Formula; Space group; Case; Method; Remark; Result
the aqueous cleavage of the Si-O bond of Si(OH)3-OSiF3 (a cluster model of SiO2) by water (helped by H3PO4); -; 3 further explicit waters, etchant at 1 mol/L, associative path; ωB97M-V/SMD//B3LYP-D4; this method missed its lab check; "Eel(reactant complex) − Eel(separated reactants) -54.5 kJ mol⁻¹; ΔE‡_el (separated reactants → TS1, Si-O bond formation) -27.9 kJ mol⁻¹; electronic energy change from the separated reactants to the first intermediate (adduct) -32.8 kJ mol⁻¹; electronic energy of the second saddle point (H transfer) relative to the separated-reactant asymptote -18.2 kJ mol⁻¹; INT2 (adduct) electronic energy relative to infinitely separated reactants -19.5 kJ mol⁻¹; electronic energy change from the separated reactants to the third transition state, in which the Si–O bond is cleaved and H is transferred 1.7 kJ mol⁻¹"
amorphous 2:1:1 indium-gallium-zinc oxide; -; "In atom (bonded to 6 O; 3.67 Å from the defect) at an O vacancy holding one H (charge -1; as H on metal; the missing O was bonded to 2 In and 2 Zn; nearest metals Zn at 1.5 Å, In at 2.1 Å, In at 2.2 Å, Zn at 2.4 Å and In at 3.4 Å)"; r²SCAN; "not checked against measurements; a learned potential made the glass; it may ionize in a larger cell; metals trap two of the electrons, and in HSE06 such forms are almost never as stable as charge +1; without the cell's charged background, about 0.2 eV higher per unit of positive charge; with the core hole its sign may differ"; "initial-state In 1s binding energy relative to the average for indium in the defect-free film -0.50 eV; initial-state ΔBE(In 1s) vs. the same atom without the defect -0.08 eV"
Ag; Fm-3m; jump of one solute Ti atom into a neighboring Ag vacancy, 2.9 Å jump with fractional vector 0, 0.5, 0.5; r²SCAN; "not checked against measurements; not relaxed in its magnetic state"; energy barrier Eb 0.55 eV
hexagonal Y5Ge3C; P6_3/mcm, #193; r2SCAN-optimized geometry; HSE06 + Boltzmann transport with a constant relaxation time; "the same calculation in r2SCAN missed its lab check on Hall coefficients for a constant mean free path; so anisotropic that a polycrystal's value can lie far from the mean"; "ordinary RH at 295 K (H ∥ a, low-field limit, negative if electron-like) 6.54 ×10⁻¹⁰ m³/C; initial slope dρ_H/dB of the ordinary Hall resistivity at 295 K for B ∥ c (negative if electron-like) -47.9 ×10⁻¹⁰ m³/C; ordinary ⟨RH⟩ (295 K, B → 0, orientation average) -11.6 ×10⁻¹⁰ m³/C"
protolytic elimination of HI from SiH2I2 + HCl to form SiH2ClI in the gas phase; -; -; transition-state theory with Eckart tunneling on PW6B95-D3(BJ)//ωB97X-D3(BJ); the same calculation in ωB97M-V missed its lab check on rates; "log10 k at 100 °C (high-pressure limit, k in cm³ molecule⁻¹ s⁻¹) -32.3; log10 k at 200 °C (high-pressure limit, k in cm³ molecule⁻¹ s⁻¹) -28.1; log10 k at 300 °C (high-pressure limit, k in cm³ molecule⁻¹ s⁻¹) -25.4; log10 k at 400 °C (high-pressure limit, k in cm³ molecule⁻¹ s⁻¹) -23.4"
the gas-phase dissociative electron attachment e⁻ + Ru(acac)(CO) → Ru(CO) + acac⁻; -; acac: acetylacetonato; r2SCAN-D4//ωB97X-D3(BJ); not checked against measurements; 0 K thermochemical limit for the reaction 1.18 eV
α-cristobalite SiO2(101) with 4.9 single silanols per nm²; -; "band of the O-H stretch of OH bonded to Si (the higher in wavenumber of 2 such; one mode per cell) at the reacting site after the step O-Hf(C5H5)(NMe2)2* → O-HfH(C5H5)(NMe2)* + MeN=CH2 (earlier: HfCp(NMe2)3 binds at O-H and loses NMe2 as HNMe2), 1.6 nm² cell"; GGA-PBEsol; "not checked against measurements; the product may have lower forms; rough, from few k-points"; sum of the two in-plane components of the infrared intensity per cell 920 km/mol
−3.0% biaxially strained clean GaN(10-10); -; "reaction NH3(g) → NH2* + H* (dissociative adsorption; NH2 goes to the Ga atom and H to the N atom) at two bonded surface atoms (bare Ga and bare N), surface supercell of 1.24 nm²"; transition-state theory on RPBE//r2SCAN+rVV10; r2SCAN+rVV10 missed its lab check on barriers; "log10 k (s⁻¹) for barrier crossing from the adsorbed state, 700 °C 9.3; log10 k (s⁻¹) for barrier crossing from the adsorbed state, 900 °C 10.0; log10 k (s⁻¹) for barrier crossing from the adsorbed state, 1100 °C 10.5"
N at the Σ3 (112)[1-10] symmetric tilt grain boundary (coherent twin) in bcc Mo; -; interstitial solute, areal density 8.22 nm⁻²; r2SCAN + Landauer transport; this method missed its lab check on pure metals' clean boundaries; "solute contribution to the specific grain boundary resistance 0.438 fΩ m²; resistance-area product 1.09 fΩ m²; mean electron reflection probability 56.7 %; G/A (Landauer) 0.5192 ×10¹⁵ S/m²"
B3-type Al0.67Sc0.33N with Gd at 2.08% cation-site occupancy; -; zero pressure, one Al31Sc16GdN48 SQS; r²SCAN; not checked against measurements; a lattice parameter 4.557 angstrom
antiparallel bilayer of PtS2 on HfS2 midway between AbC AcB and AbC BaC stacking; -; stacking order: bottom → top, anions: uppercase, in-plane lattices: strained to match; optB86b-vdW; "not checked against measurements; sensitive to the choice of valence shells"; "energy referenced to the AbC AcB stacking order 19.58 meV per unit cell; d_int (distance between the layers' facing atomic planes) 3.068 angstrom"
interstitial oxygen within the layer of free-standing single-layer 2H-MoTe2; -; -; HSE; "the defect holds the carrier little better than the perfect sheet does; such values missed their lab check"; "ε(0/1-) − Ev 1.58 eV; Ec − ε(0/1-) -0.02 eV; ε(0/-1) − E_vac -3.63 eV"